Simulation summary

compound	symmetry	case	method	remark	result
Si3GeSn2	I-4m2, no. 119	(100) slab, slab thickness 6.2 Å, H-passivated	DFT-PBEsol	-	conduction band minimum below the vacuum level 3.63 eV
SnAgAu2	Cmcm, no. 63	(001) slab, 7.4-Å-thick slab	optB88-vdW	doubtful	mean density of states in a window of roughly ±0.2 eV centred on EF 0.396 states/eV per atom
TiTa3C4	Pmmm	Sc substituting for Ta (site 2 of 2), 1 in 12	DFT-r2SCAN	-	mean density of states in a window of roughly ±0.4 eV centred on EF 0.275 states/eV per atom
Hf3CN2	Immm, no. 71	(010) slab, 4.6-Å-thick slab	revPBE	-	workfunction 2.65 eV
Cd4Mg2S5Se	P3m1, no. 156	Au on the Mg site (next to 1 S and 3 Se), 1/6 substitution	DFT (LDA)	doubtful: it includes the strain energy of another functional's geometry	substitution energy E_sub 4.23 eV
gamma-titanium aluminide	-	(110) slab, 8.0-Å-thick slab	DFT-PBEsol	-	mean density of states in a window of roughly ±0.2 eV centred on EF 1.064 states/eV per atom
CdAg2Li	Fm-3m, no. 225	-	PBEsol+D3(BJ)	-	mean density of states in a window of roughly ±0.2 eV centred on EF 0.299 states/eV per atom; mean Fermi velocity ⟨vF⟩ 11.87 10⁵ m/s
W2SSe3	P2/m, no. 10	two-dimensional crystal, 1-layer-thick film	DFT-r2SCAN	doubtful	conduction band minimum below the vacuum level 3.77 eV